Calculated properties

compound	system	theory	remark	result
amorphous In-Ga oxide (In:Ga = 1:5)	O atom (bonded to 3 Ga; 3.35 Å from the defect) at interstitial H (charge -1; as a hydroxyl; nearest metals Ga at 2.6 Å, Ga at 2.7 Å, Ga at 2.8 Å, Ga at 2.9 Å and Ga at 3.0 Å)	r²SCAN	not checked against measurements; a learned potential made the glass; metals trap two of the electrons, and in HSE06 such forms are almost never as stable as charge +1; includes a lasting rearrangement of the glass; without the cell's charged background, about 0.2 eV higher per unit of positive charge; with the core hole its sign may differ	initial-state oxygen 1s core-electron binding energy minus its mean value in the film without defects 0.28 eV; O 1s binding energy shift without final-state effects, relative to the same atom in the absence of the defect 0.31 eV
Si(OSiH$_3$)(OH)$_2$–OSiH$_3$ + H2O (aqueous Si–O cleavage, SiO$_2$ cluster model)	1 further explicit water, in pure water, associative path	DLPNO-CCSD(T)/CBS//B3LYP-D4 plus ωB97M-V/SMD solvation	this method missed its lab check; the change with temperature is unreliable	decadic logarithm of the Eyring–Polanyi rate per bond in s⁻¹ at 80 °C in neat water -6.8; decadic logarithm of the Eyring–Polanyi rate per bond in s⁻¹ at 160 °C in neat water -4.9
non-crystalline CaMgSi$_2$O$_6$	reaction Si-O + NH3 → Si-NH2 + H-O of one molecule with one Si-O bond, at one 1.62 Å bond picked for a low transition state, with the attacked Si bonded to 4 O, and the leaving O to 1 Si, 2 Mg and 1 Ca at angles of 77°, 96° and 147° to the bond	transition-state theory on r²SCAN+rVV10	not checked against measurements; a learned potential made the glass; other bonds change too; may be several orders of magnitude too high; the search is unsure in glasses with a metal; the highest of 3 saddles; includes the molecule's move from another atom, where it may react more easily; rough, as the saddle's unstable mode wasn't resolved; the attacked bond doesn't fully break; no tunnelling or back reaction	log10 of the rate constant in s⁻¹ from the pre-reaction complex at 25 °C -12.0
low-density a-InGaZnO$_4$ (ρ = 5.53 g/cm³)	Zn atom (neighbours O at 1.86, 1.96 and 2.04 Å; nearest metal Ga at 2.76 Å; 2.26 Å from the defect) at an O vacancy with one H 2.6 Å away (charge 0; as H on metal; the missing O was bonded to 1 Ga and 3 Zn; the metals nearest to the vacant site are Ga at 2.0 Å, Zn at 2.3 Å, Zn at 2.6 Å, Zn at 2.8 Å and Zn at 3.3 Å)	LAK on r²SCAN geometries	not checked against measurements; a learned potential made the glass; the structure isn't a minimum in HSE06; it may ionize in a larger cell; the isotropic part lacks core polarization; this form is never the stable one in HSE06	Fermi contact term a$_{iso}$ for ⁶⁷Zn 132 MHz; principal ⁶⁷Zn HFCC (smallest in magnitude) 125 MHz; ⁶⁷Zn hyperfine principal value (intermediate in magnitude) 127 MHz; principal ⁶⁷Zn hyperfine coupling constant of largest magnitude 143 MHz